Simulation summary

r²SCAN+rVV10 run on antipolar o-Hf0.5Zr0.5O2 (100) film (Pbca, freestanding, 6 cation layers thick), planes indexed in a 10.0 × 5.2 × 5.1 Å lattice, alternating hafnium and zirconium planes, NH replacing oxygen at 1 site(s) per 27 Å² on each face (remark: not checked against measurements) finished: change from the bulk in the spacing between cation layers 1 and 2 (counted from the surface, mean of both faces) = 9.4 %, change from the bulk in the spacing between cation layers 2 and 3 (counted from the surface, mean of both faces) = -0.3 %, change from the bulk in the spacing between cation layers 3 and 4 (counted from the surface, mean of both faces) = 0.4 %
r²SCAN+rVV10 run on a free-standing (001) film of 6 cation layers cut from antipolar orthorhombic (Pbca) ZrO2, indexed on a 10.1 × 5.3 × 5.1 Å cell, at +1.5% biaxial strain, bare (remark: this method missed its lab check) finished: change from the bulk in the spacing between cation layers 1 and 2 (counted from the surface, mean of both faces) = 0.7 %, change from the bulk in the spacing between cation layers 2 and 3 (counted from the surface, mean of both faces) = 0.9 %, change from the bulk in the spacing between cation layers 3 and 4 (counted from the surface, mean of both faces) = 1.3 %
r²SCAN+rVV10 run on substrate-free HfO2 film with a thickness of 8 cation layers, cut parallel to the (101) plane of the polar Pca21 crystal, polar c axis, coverage of 1 HCl per 36 Å² on each face (remark: not checked against measurements; it may have no barrier to the lower form; only metastable) finished: change from the bulk in the spacing between cation layers 1 and 2 (counted from the polarization's positive face) = -17.0 %, change from the bulk in the spacing between cation layers 2 and 3 (counted from the polarization's positive face) = 6.2 %, change from the bulk in the spacing between cation layers 3 and 4 (counted from the polarization's positive face) = -0.8 %, change from the bulk in the spacing between cation layers 4 and 5 (counted from the polarization's positive face) = 2.6 %, change from the bulk in the spacing between cation layers 5 and 6 (counted from the polarization's positive face) = 1.0 %, change from the bulk in the spacing between cation layers 6 and 7 (counted from the polarization's positive face) = 4.7 %